When a neutral selenium antisite on the molybdenum site (next to 6 S) in WMo3S4Se4 (P-6m2, no. 187) (cell size N_atoms = 36) is calculated with TM (remark: doubtful), the net spin moment of the cell is 0.115 μB and the largest spin moment on one atom is 0.042 μB.
When Sb substituting for Te (next to 3 Na, 1 Sr and 2 Th) in Na2SrThTe4 (P2/m) (1 in 16) is calculated with r2SCAN meta-GGA, the net spin moment of the cell is 1 μB and the largest spin moment on one atom is 0.460 μB.
We ran WC on a neutral gold vacancy in ZrCo4Au (F-43m, no. 216) (cell size N_atoms = 24) (remark: doubtful) and found that its net spin moment of the cell is 20.06 μB.
We ran DFT-LDA on palladium incorporated on the beryllium sublattice in orthorhombic BeSiN2 (on 1 of 8 sublattice sites) and found that its net spin moment of the cell is 1.93 μB and its largest spin moment on one atom is 0.943 μB.
When zirconium incorporated on the zinc sublattice in pyrite-type ZnO2 (on 1 of 16 sublattice sites) is calculated with PBEsol+U, the net spin moment of the cell is 1.998 μB and the largest spin moment on one atom is 0.237 μB.
When beryllium incorporated on the boron sublattice (site 2 of 2) in Ba5B4O10F2 (C2/c, no. 15) (on 1 of 8 sublattice sites) is calculated with DFT (PBEsol), the net spin moment of the cell is 1 μB and the largest spin moment on one atom is 0.400 μB.
When a neutral Hf vacancy (site 2 of 2) in Hf2TiGeO8 (P2) (36-atom cell) is calculated with r²SCAN+D3(BJ)-ATM, the net spin moment of the cell is 4 μB and the largest spin moment on one atom is 1.147 μB.
When silicon incorporated on the lithium sublattice in Li3NbO4 (I-43m, no. 217) (on 1 of 12 sublattice sites) is calculated with WC, the net spin moment of the cell is 0.999 μB and the largest spin moment on one atom is 0.429 μB.
When a neutral Zn vacancy (site 2 of 4) in MgZn7O8 (C2) (32-atom cell) is calculated with DFT (PBEsol) (remark: doubtful: the moment doesn't fit the electron count, so bands are partly filled on this k-mesh), the net spin moment of the cell is 1.595 μB and the largest spin moment on one atom is 0.235 μB.
When Ag substituting for Mg in zinc-blende MgSe (F-43m) (1 in 27) is calculated with r2SCAN meta-GGA, the net spin moment of the cell is 1 μB and the largest spin moment on one atom is 0.176 μB.
We ran optB86b-vdW+U on a neutral Mn-on-Cl antisite in MnN4H8Cl2 (C2/m) (30-atom cell) and found that its net spin moment of the cell is 14 μB and its largest spin moment on one atom is 4.618 μB.
When a neutral indium vacancy in InAl4P4As (R3m, no. 160) (cell size N_atoms = 40) is calculated with DFT (PBEsol) (remark: doubtful: the moment doesn't fit the electron count, so bands are partly filled on this k-mesh), the net spin moment of the cell is 1.119 μB and the largest spin moment on one atom is 0.353 μB.
When a neutral platinum vacancy (site 2 of 5) in VPt14Ni (P4/mmm, no. 123) (cell size N_atoms = 32) is calculated with DFT (PBEsol) (remark: doubtful), the net spin moment of the cell is 2.365 μB.
When a neutral gallium antisite on the magnesium site (next to 1 Ga, 10 Mg and 1 Mn) in Mg14MnGa (P-6m2, no. 187) (cell size N_atoms = 48) is calculated with SCAN (remark: doubtful), the net spin moment of the cell is 12.11 μB.
We ran PBEsol+SOC on phosphorus incorporated on the sulfur sublattice (site 1 of 3) in Ba2TeS4 (P21/m, no. 11) (on 1 of 16 sublattice sites) and found that its net spin moment of the cell is 0.998 μB, its largest spin moment on one atom is 0.211 μB and its largest orbital moment on one atom, in size is 0.006 μB.
We ran PBEsol+U on lithium incorporated on the mercury sublattice in BaPbHgO2Br2 (Cm, no. 8) (on 1 of 4 sublattice sites) and found that its net spin moment of the cell is 0.994 μB and its largest spin moment on one atom is 0.176 μB.
When a neutral interstitial hydrogen atom in Ga9NAs8 (P31m, no. 157) (cell size N_atoms = 36) is calculated with DFT-LDA (remark: doubtful: the moment doesn't fit the electron count, so bands are partly filled on this k-mesh), the net spin moment of the cell is 0.752 μB and the largest spin moment on one atom is 0.108 μB.
We ran r2SCAN meta-GGA on Se substituting for Br in Cs2VBr6 (Fm-3m) (1 in 24) and found that its net spin moment of the cell is 3 μB.
When Ga substituting for Zn (site 1 of 2) in CdZn2S3 (R3m) (1 in 8) is calculated with r²SCAN+D3(BJ) (remark: doubtful: the moment doesn't fit the electron count, so bands are partly filled on this k-mesh), the net spin moment of the cell is 0.630 μB and the largest spin moment on one atom is 0.158 μB.
When neutral interstitial arsenic in In2AlPAs2 (P1, no. 1) (cell size N_atoms = 24) is calculated with r2SCAN meta-GGA (remark: doubtful), the net spin moment of the cell is 0.333 μB and the largest spin moment on one atom is 0.048 μB.
We ran mBJ on nitrogen incorporated on the oxygen sublattice (4-fold site) in Zr3TiO8 (P-43m, no. 215) (12.5% N doping) and found that its net spin moment of the cell is 1 μB and its largest spin moment on one atom is 0.599 μB.
When selenium incorporated on the nitrogen sublattice (2-fold site) in CaN6 (Fddd, no. 70) (on 1 of 36 sublattice sites) is calculated with vdW-DF-cx, the net spin moment of the cell is 1 μB and the largest spin moment on one atom is 0.398 μB.
When vanadium incorporated on the sulfur sublattice in BaMgS2O8 (R-3, no. 148) (25% V doping) is calculated with r2SCAN meta-GGA, the net spin moment of the cell is 1 μB and the largest spin moment on one atom is 0.309 μB.
When W substituting for Si (site 2 of 3) in open-framework Si (Si24) (Cmcm) (1 in 36) is calculated with DFT (PBEsol), the net spin moment of the cell is 2 μB and the largest spin moment on one atom is 1.027 μB.
When cobalt incorporated on the rhodium sublattice (site 2 of 2) in Ru3Rh (P-6m2, no. 187) (16.7% Co doping) is calculated with r2SCAN meta-GGA (remark: doubtful), the net spin moment of the cell is 1.79 μB.
We ran r²SCAN+rVV10 on a neutral germanium antisite on the lithium site in LiZrCoGe (F-43m, no. 216) (cell size N_atoms = 32) and found that its net spin moment of the cell is 1 μB and its largest spin moment on one atom is 0.217 μB.
We ran r²SCAN+D3(BJ)-ATM on tellurium incorporated on the zinc sublattice (site 1 of 2) in alpha-Zn3V2O8 (on 1 of 6 sublattice sites) and found that its net spin moment of the cell is 2 μB and its largest spin moment on one atom is 0.762 μB.
We ran HLE17 on Au substituting for In in CuAu-ordered CuInS2 (P-4m2) (1 in 8) (remark: doubtful: the moment doesn't fit the electron count, so bands are partly filled on this k-mesh) and found that its net spin moment of the cell is 0.885 μB and its largest spin moment on one atom is 0.096 μB.
When rhenium incorporated on the cadmium sublattice in CdSnP2 chalcopyrite (on 1 of 10 sublattice sites) is calculated with BEEF-vdW (remark: doubtful: the moment doesn't fit the electron count, so bands are partly filled on this k-mesh), the net spin moment of the cell is 0.746 μB and the largest spin moment on one atom is 0.219 μB.
When a neutral K vacancy in KHfO3 (C2/m) (40-atom cell) is calculated with r2SCAN meta-GGA, the net spin moment of the cell is 1 μB and the largest spin moment on one atom is 0.180 μB.
We ran mBJ on Ta substituting for Ti in Zn2TiO4 (P4322) (1 in 4) and found that its net spin moment of the cell is 1 μB and its largest spin moment on one atom is 0.602 μB.
When iron incorporated on the magnesium sublattice in calcium titanate-type MgAl2O4 (on 1 of 6 sublattice sites) is calculated with r2SCAN meta-GGA, the net spin moment of the cell is 4 μB and the largest spin moment on one atom is 3.523 μB.